DFT results

interstitial N at the (113) twin grain boundary in C54-phase TiSi2, solute coverage of one atom per 0.72 nm², a < b < c setting
functional: DFT (r2SCAN)
remark: not checked against measurements
segregation energy from an interstitial site in bulk TiSi2 (negative if bound) (most stable site): -1.83 eV